Computed values

With DFT-PBE, we obtain for a neutral missing Y atom (v_Y) in tetragonal yttrium scandium indium nitride YSc2InN4 (I-4m2) (supercell of 32 atoms) an average outward displacement of the defect's nearest neighbors of 0.079 Å and a max. displacement of host atoms of 0.124 Å.
Calculations on a neutral Se vacancy (site 3 of 3) in InGa3Se3S (P3m1) (32-atom cell) with PBE+D3(BJ) yield an average outward displacement of the defect's nearest neighbors of -0.181 Å and a max. displacement of host atoms of 0.185 Å.
Calculations on a neutral P-on-As antisite (P_As) (next to 1 Al and 3 In) in monoclinic In3Al2PAs4 (Cm) (supercell of 30 atoms) with DFT-PBEsol yield an average outward displacement of the defect's nearest neighbors of -0.064 Å and a max. displacement of host atoms of 0.072 Å.
With rev-vdW-DF2, we obtain for a neutral Sc-on-Au antisite (Sc_Au) in trigonal scandium gold gallium telluride Sc2AuGaTe5 (P3m1) (supercell of 36 atoms) an average outward displacement of the defect's nearest neighbors of -0.002 Å and a max. displacement of host atoms of 0.104 Å.
Calculations on a neutral missing Ge atom (v_Ge) (next to 3 C) in trigonal Ge3C (P3m1) (supercell of 36 atoms) with DFT-PBE yield an average outward displacement of the defect's nearest neighbors of 0.432 Å and a max. displacement of host atoms of 0.567 Å.
With DFT-PBEsol, we obtain for a neutral missing N atom (v_N) in rocksalt hafnium(III) nitride (supercell of 32 atoms) an average outward displacement of the defect's nearest neighbors of -0.002 Å and a max. displacement of host atoms of 0.023 Å.
With DFT-PBE, we obtain for a neutral missing Nb atom (v_Nb) in fluorite-type niobium dihydride (supercell of 24 atoms) an average outward displacement of the defect's nearest neighbors of -0.040 Å and a max. displacement of host atoms of 0.040 Å.
With DFT (r2SCAN), we obtain for a neutral missing N atom (v_N) (site 8 of 8) in monoclinic tantalum tungsten nitride TaW7N8 (Pm) (supercell of 32 atoms) an average outward displacement of the defect's nearest neighbors of -0.027 Å and a max. displacement of host atoms of 0.070 Å.